Crystal, Symmetry, Method, Result
NpCrBa2O6, "Fm-3m, cubic", r2SCAN+U, Ba 5p orbital occupancy per atom 5.9; normalized first moment of the occupied Ba 5p projected density of states about the VBM -11.96 eV; Cr 3d orbital occupancy per atom 4.1; normalized first moment of the occupied Cr 3d projected density of states about the VBM -2.65 eV; Np 6d orbital occupancy per atom 1.7; normalized first moment of the occupied Np 6d projected density of states about the VBM -4.11 eV
Ni2MgLa2, "Immm, orthorhombic", r2SCAN, La-site V_zz 6.17 ×10²¹ V/m²; La quadrupolar asymmetry parameter η_Q 0.75; magnitude of C_Q(La) 30.7 MHz; La NQR frequency ν_NQR (highest line) 6.19 MHz; Mg-site V_zz 2.06 ×10²¹ V/m²; Mg quadrupolar asymmetry parameter η_Q 0.15
RuFeMg2As2, "C2/m, monoclinic", r2SCAN, elastic constant C46 3.3 GPa
lanthanum indate (LaInO3), "P6_3/mmc, hexagonal", r2SCAN, m_e* (∥ ab) 0.38 m_e; electron effective mass m_e* along the c direction 0.51 m_e